Sn2Te5 [C2/m] by r2SCAN+rVV10 → energy to create one tellurium vacancy on a crystal facet 0.69 eV
HgCd7Te8 [F-43m] by r2SCAN+rVV10 → energy to create one tellurium vacancy on a crystal facet 1.51 eV
monoclinic Y₂Te₃ [C2/m, No. 12], element: Te by r2SCAN+D4 → energy to create one tellurium vacancy on a crystal facet 3.37 eV
ThTe2 [P-3m1], element: Te by r2SCAN+rVV10 → energy to create one tellurium vacancy on a crystal facet 4.07 eV
monoclinic Lu₆Y₄Te₁₅ [C2/m, No. 12], element: Te by r2SCAN+D4 → energy to create one tellurium vacancy on a crystal facet 3.58 eV